Computed values

RPBE run on self-diffusion along a grain boundary in fcc Rh (Σ9 symmetric tilt, plane (221), axis [1-10]) (remark: the same calculation in r2SCAN missed its lab check) finished: migration barrier of the Rh vacancy (along [1-10]) = 0.68 eV, migration barrier of the Rh vacancy (along [11-4]) = 0.68 eV, migration barrier of the Rh self-interstitial (along [1-10]) = 0.84 eV, migration barrier of the Rh self-interstitial (along [11-4]) = 1.05 eV